| formula | symmetry | functional | computed band gap [eV] |
|---|---|---|---|
| MnN₂O₆ | Pa3̄ | HSE06 | 4.43 |
| HfPdCu2 | Pmmn | r²SCAN | 0.00 |